Simulation summary

With DFT-r2SCAN, we obtain for orthorhombic intermetallic ScIr$_6$Al$_5$ in Immm, no. 71 an intraband plasma frequency of 3.38 eV, an rms Fermi velocity ⟨v_F²⟩^(1/2) of 6.24 ×10⁵ m/s, a ρλ of 30.7 ×10⁻¹⁶ Ω m², a lowest free-carrier plasma energy of 3.23 eV, a highest plasma frequency ω$_p$ in any direction of 3.56 eV and a product of bulk resistivity and mean free path (ρ$_{0λ}$) along the optimal axis of 26.1 ×10⁻¹⁶ Ω m².

With DFT-r2SCAN, we obtain for hexagonal Sr$_2$Cu$_6$P$_3$ (strontium copper phosphide) in P$\bar{6}$2m, no. 189 an intraband plasma frequency of 2.66 eV, an rms Fermi velocity ⟨v_F²⟩^(1/2) of 5.15 ×10⁵ m/s, a ρλ of 40.9 ×10⁻¹⁶ Ω m², a lowest free-carrier plasma energy of 1.02 eV, a highest plasma frequency ω$_p$ in any direction of 4.37 eV and a product of bulk resistivity and mean free path (ρ$_{0λ}$) along the optimal axis of 15.4 ×10⁻¹⁶ Ω m².

With DFT-r2SCAN, we obtain for tetragonal Ni$_9$Ga$_2$Te (nickel gallium telluride) in P4/mmm, no. 123 an intraband plasma frequency of 2.59 eV, an rms Fermi velocity ⟨v_F²⟩^(1/2) of 2.19 ×10⁵ m/s, a ρλ of 20.0 ×10⁻¹⁶ Ω m², a lowest free-carrier plasma energy of 1.48 eV, a highest plasma frequency ω$_p$ in any direction of 3.00 eV and a product of bulk resistivity and mean free path (ρ$_{0λ}$) along the optimal axis of 15.2 ×10⁻¹⁶ Ω m².

Calculations on hexagonal Y$_4$AlN$_3$ (yttrium aluminum nitride) in P6$_3$/mmc, no. 194 with DFT-r2SCAN yield an intraband plasma frequency of 3.46 eV, an rms Fermi velocity ⟨v_F²⟩^(1/2) of 5.61 ×10⁵ m/s, a ρλ of 23.7 ×10⁻¹⁶ Ω m², a lowest free-carrier plasma energy of 1.03 eV, a highest plasma frequency ω$_p$ in any direction of 4.17 eV and a product of bulk resistivity and mean free path (ρ$_{0λ}$) along the optimal axis of 16.4 ×10⁻¹⁶ Ω m².

Calculations on monoclinic intermetallic Ga$_5$Al in P2$_1$/m, no. 11 with DFT-r2SCAN yield an intraband plasma frequency of 9.00 eV, an rms Fermi velocity ⟨v_F²⟩^(1/2) of 13.4 ×10⁵ m/s, a ρλ of 8.61 ×10⁻¹⁶ Ω m², a lowest free-carrier plasma energy of 8.30 eV, a highest plasma frequency ω$_p$ in any direction of 10.15 eV and a product of bulk resistivity and mean free path (ρ$_{0λ}$) along the optimal axis of 7.07 ×10⁻¹⁶ Ω m².

With DFT-r2SCAN, we obtain for monoclinic intermetallic La$_5$Rh$_2$Ga$_5$ in C2/m, no. 12 an intraband plasma frequency of 2.44 eV, an rms Fermi velocity ⟨v_F²⟩^(1/2) of 2.63 ×10⁵ m/s, a ρλ of 23.7 ×10⁻¹⁶ Ω m², a lowest free-carrier plasma energy of 2.20 eV, a highest plasma frequency ω$_p$ in any direction of 2.58 eV and a product of bulk resistivity and mean free path (ρ$_{0λ}$) along the optimal axis of 20.9 ×10⁻¹⁶ Ω m².

Calculations on Mg3Rh2Ga2 in R-3m with DFT-r2SCAN yield an intraband plasma frequency of 5.17 eV, an rms Fermi velocity ⟨v_F²⟩^(1/2) of 6.26 ×10⁵ m/s, a ρλ of 12.7 ×10⁻¹⁶ Ω m², a lowest free-carrier plasma energy of 3.04 eV, a highest plasma frequency ω$_p$ in any direction of 5.96 eV and a product of bulk resistivity and mean free path (ρ$_{0λ}$) along the optimal axis of 10.4 ×10⁻¹⁶ Ω m².

Calculations on MnRhAl2 in P4/mmm with DFT-r2SCAN yield an intraband plasma frequency of 3.92 eV, an rms Fermi velocity ⟨v_F²⟩^(1/2) of 4.70 ×10⁵ m/s, a ρλ of 15.3 ×10⁻¹⁶ Ω m², a lowest free-carrier plasma energy of 3.12 eV, a highest plasma frequency ω$_p$ in any direction of 5.15 eV and a product of bulk resistivity and mean free path (ρ$_{0λ}$) along the optimal axis of 8.68 ×10⁻¹⁶ Ω m².